First-principles data

Compound & Space group & System & Functional & Remark & Density of states within about 0.4 eV of the Fermi energy [states/eV per atom] \\
\hline
NbPtCuNi3 & R3m & - & r2SCAN & doubtful: the average over energy may be far from the value at the Fermi level itself, and can even change the other way & 0.644 \\
MoRh7 & Fm-3m & neutral Rh vacancy (next to 12 Rh), 32-atom cell & r2SCAN+D3(BJ)-ATM & - & 1.098 \\